Computed values

[r2SCAN] cubic CrRu3 in Pm-3m, #221: bulk elastic modulus = 319 GPa
[LDA] orthorhombic Ag6Cu2In in Immm, #71: electronic density of states near the Fermi level (within about 0.2 eV) = 0.281 states/eV per atom
[r2SCAN] orthorhombic Co5Ni in Cmmm, #65, uniaxial [100] strain of +1.6%, laterally clamped: average nearest-neighbour interatomic distance = 2.475 Å, shortest Co nearest-neighbour distance = 2.474 Å, distance from Co to its farthest first-shell neighbor = 2.504 Å
[PBEsol] cubic AgBaCoH6 in F-43m, #216: calculated VBM–CBM gap = 2.0 eV
[LDA] monoclinic B8FeMn in P2/m, #10: calculated VBM–CBM gap = 0.0 eV
[LDA] monoclinic HfTa2W8 in C2/m, #12, under uniaxial strain of +1.5% in the [001] direction: calculated VBM–CBM gap = 0.0 eV
[MS-B86bl] rhombohedral AgCu2Hf3S8 in R-3m, #166: electronic density of states near the Fermi level (within about 0.4 eV) = 0.299 states/eV per atom
[PBEsol] CsCuAs in C2/m, -1.5% biaxial strain in the (100) plane, other dimensions held: calculated VBM–CBM gap = 0.0 eV
[r2SCAN] hexagonal AlLaZn in P6_3mc, #186, sheared by +2.25% between the [11-20] and [1-100] axes: calculated VBM–CBM gap = 0.0 eV
[r2SCAN] MnAlB in Cmmm: calculated VBM–CBM gap = 0.0 eV
[PET-OMat-S (machine-learned potential)] tetragonal B2SnTe4 in I422, #97 (remark: without LO-TO splitting): highest phonon wavenumber at q = 0 (without LO–TO splitting) = 627 1/cm
[HSE06+BSE] rhombohedral B6CaO12Pb2 in R-3, #148: optical transition energy (median) = 8.110 eV
[HSE06] cubic In2Lu6N in Fm-3m, #225, with the lattice vectors of Sc6In2N: electronic density of states near the Fermi level (within about 0.2 eV) = 0.591 states/eV per atom
[PBEsol] Zn2Zr3O8 in C2/m: volume per atom = 13 A^3/atom
[r2SCAN] monoclinic SbSc4Te4 in C2/m, #12, under uniaxial strain of -2% in the [001] direction: distance from Te to its farthest first-shell neighbor = 2.962 Å, ⟨ε_⊥⟩ = 0.523 %
[PBEsol] rhombohedral F2La2OSe in R-3m, #166, pressurized to 4 GPa: hole conductivity effective mass (directional harmonic mean) = 1.177 m_0
[PET-OMat-S (machine-learned potential)] cubic Ag7Nb in Fm-3m, #225: min. optical phonon freq. at Γ (imag. as negative) = 64.02 1/cm
[r2SCAN] orthorhombic Ir2MnTa in Pmmm, #47, pressurized to 2 GPa (remark: not the ground state): electronic density of states near the Fermi level (within about 0.4 eV) = 0.588 states/eV per atom, spin polarization P close to the Fermi level = -1.47 %, largest local spin magnetic moment μ_spin = 3.121 μ_B
[PET-OMat-S (machine-learned potential)] MgCd3Te4 in P-43m: volume per atom = 36 A^3/atom
[PET-OMat-S (machine-learned potential)] Sc2Ni2Ge3 in Cmcm, -0.5% biaxial strain in the (001) plane: volume per atom = 16 A^3/atom
[AM05] AgCd2InSe4 in I-42m (remark: without LO-TO splitting): highest phonon wavenumber at q = 0 (without LO–TO splitting) = 205 1/cm
[WC] monoclinic AlLa2LuO6 in Pm, #6, uniaxial [001] strain of +2%, laterally clamped: average electron effective mass = 0.54 m_0
[HISS] Ba5Mg in Cmmm: min. optical phonon freq. at Γ (imag. as negative) = 22.96 1/cm
[PBEsol] 36H-CSi in P3m1, #156, -2.25% isotropic strain within the (0001) plane: strain energy = 20.47 meV atom⁻¹, average in-plane stress (σ_xx + σ_yy)/2 (tensile > 0) = -14.69 GPa